First-principles data

first transition state in the aqueous cleavage of the Ga-O bond of Ga(OH)2(H2O)-OIn(OH)2(H2O) (a cluster model of an oxide of In, Ga, Zn or Sn, such as IGZO or ITO) by HF, 3 further explicit waters, etchant at 1 mol/L, a path on which the metal first binds the new group; at this point: Ga-F forms
functional: ωB97M-V/SMD//B3LYP-D4
Wiberg index of the scissile Ga–O bond to the leaving group: 0.49
intrinsic atomic orbital partial charge on the central gallium atom: 1.33 e
intrinsic atomic orbital (IAO) charge of the departing oxygen: -0.85 e
Wiberg index of the developing Ga···F bond: 0.14

second intermediate in the aqueous cleavage of the Ga-O bond of Ga(OH)2(H2O)-OSi(OH)3 (a cluster model of a silicate of Ga) by HCl, 3 further explicit waters, etchant at 1 mol/L, its parts already together, a path on which the metal first binds the new group; at this point: with the bond whole and a new group other than water on the metal
functional: ωB97M-V/SMD//B3LYP-D4
Wiberg index of the scissile Ga–O bond to the leaving group: 0.43
intrinsic atomic orbital partial charge on the central gallium atom: 1.24 e
intrinsic atomic orbital (IAO) charge of the departing oxygen: -0.86 e
Wiberg bond order of the new Ga–Cl bond: 0.86

solute GaF2(H2O)-OGa(OH)2(H2O) in liquid H2O, before any attack on the bond shown by the dash, its lowest tautomer has a proton moved
functional: ωB97M-V/SMD//B3LYP-D4
Wiberg index of the scissile Ga–O bond to the leaving group: 0.49
intrinsic atomic orbital partial charge on the central gallium atom: 1.52 e
intrinsic atomic orbital (IAO) charge of the departing oxygen: -0.82 e
E_HOMO: -11.166 eV
orbital energy of the possibly diffuse LUMO: 0.209 eV

Ga-O scission intermediate (Ga2O3 model cluster: Ga(OH)2(H2O)-OGa(OH)2(H2O), etchant: Cl⁻, solvent: water), 3 further explicit waters, etchant at 1 mol/L, a path on which the metal first binds the new group; at this point: with the bond whole and a new group other than water on the metal
functional: ωB97M-V/SMD//B3LYP-D4
Wiberg index of the scissile Ga–O bond to the leaving group: 0.51
intrinsic atomic orbital partial charge on the central gallium atom: 1.21 e
intrinsic atomic orbital (IAO) charge of the departing oxygen: -0.84 e
Wiberg bond order of the new Ga–Cl bond: 0.83